DFT results

Co2PdPtSi4 [Pm] was studied in GGA-PBEsol, where its density of states within about 0.4 eV of the Fermi energy equals 0.275 states/eV per atom.
Within SCAN, the Ta_Zr defect in C15 V2Zr (on 1 of 8 sublattice sites) (remark: doubtful) is found to have a density of states within about 0.4 eV of the Fermi energy of 1.661 states/eV per atom.
cubic BaMoO3 was studied in r²SCAN, where its density of states within about 0.4 eV of the Fermi energy equals 0.385 states/eV per atom.
Within r²SCAN, a neutral O vacancy (next to 2 Ir and 1 Nb) in NbWIr2O8 [Cmmm] (24-atom cell) is found to have a density of states within about 0.4 eV of the Fermi energy of 0.276 states/eV per atom.
Within GGA-PBE, the V_Al^0 defect in Al2COZr4 [P-3m1] (32 atoms per supercell) is found to have a density of states within about 0.4 eV of the Fermi energy of 0.507 states/eV per atom.
Within PW91, the Au_Cu defect in Al3Cu2 [R-3m] (x_Au = 25%) is found to have a density of states within about 0.4 eV of the Fermi energy of 0.306 states/eV per atom.
Within SCAN, NiRu2 [P-3m1] is found to have a density of states within about 0.4 eV of the Fermi energy of 1.225 states/eV per atom.
Within GGA-PBE, the Bi_Sn defect (site 1 of 3) in ordered Si0.5Sn0.5 [P3m1] (on 1 of 12 sublattice sites) (remark: doubtful) is found to have a density of states within about 0.4 eV of the Fermi energy of 0.244 states/eV per atom.
TaWS4 [Pmma] was studied in PBE+D3(BJ), where its density of states within about 0.4 eV of the Fermi energy equals 0.404 states/eV per atom.
Within r²SCAN, the B_Al^0 defect in AlBSb2 [R3m] (28 atoms per supercell) is found to have a density of states within about 0.4 eV of the Fermi energy of 0.033 states/eV per atom.
The Ga_Si defect (site 2 of 3) in C2SiTa [P3m1] (on 1 of 12 sublattice sites) was studied in GGA-PBE, where its density of states within about 0.4 eV of the Fermi energy equals 0.227 states/eV per atom.
A neutral Ru-on-Al antisite in NbRu2Al [Fm-3m] (32-atom cell) was studied in r²SCAN, where its density of states within about 0.4 eV of the Fermi energy equals 0.292 states/eV per atom.
The Co_i^0 defect in CoMoNi3Si7 [R3m] (36 atoms per supercell) was studied in GGA-PBEsol, where its density of states within about 0.4 eV of the Fermi energy equals 0.400 states/eV per atom.
Within DFT-LDA, the Bi_Pt defect in a sheet of platinum diselenide (x_Bi = 14.3%) (remark: doubtful) is found to have a density of states within about 0.4 eV of the Fermi energy of 0.145 states/eV per atom.
The V_Ti^0 defect in epsilon-dititanium nitride (24 atoms per supercell) was studied in DFT-LDA, where its density of states within about 0.4 eV of the Fermi energy equals 0.635 states/eV per atom.
La substituting for Ca in CaIn2 [P63/mmc] (1 in 12) was studied in GGA-PBE, where its density of states within about 0.4 eV of the Fermi energy equals 0.251 states/eV per atom.
Within GGA-PBE, BiO3Ru [R3c] (remark: doubtful) is found to have a density of states within about 0.4 eV of the Fermi energy of 0.630 states/eV per atom.
Within DFT-LDA, CHfNTa [R3m] is found to have a density of states within about 0.4 eV of the Fermi energy of 0.287 states/eV per atom.
ordered NiGe0.25Si0.75 [Pm] was studied in GGA-PBE, where its density of states within about 0.4 eV of the Fermi energy equals 0.305 states/eV per atom.
ordered Sr1.5Ca1.5NbO4 [Fmmm] was studied in GGA-PBE (remark: doubtful), where its density of states within about 0.4 eV of the Fermi energy equals 0.438 states/eV per atom.
ordered PdPtSi1.5Ge0.5 [Pm] was studied in LAK, where its density of states within about 0.4 eV of the Fermi energy equals 0.245 states/eV per atom.
The V_Ti^0 defect in tetragonal Be12Ti (52 atoms per supercell) was studied in GGA-PBE, where its density of states within about 0.4 eV of the Fermi energy equals 0.207 states/eV per atom.
The Au_Cd^0 defect in AuCdSn2 [P-3m1] (36 atoms per supercell) was studied in GGA-PBEsol, where its density of states within about 0.4 eV of the Fermi energy equals 0.371 states/eV per atom.
The (11-20) facet of niccolite (nickel arsenide) (5.5 Å thick film) was studied in vdW-DF-cx, where its density of states within about 0.4 eV of the Fermi energy equals 0.675 states/eV per atom.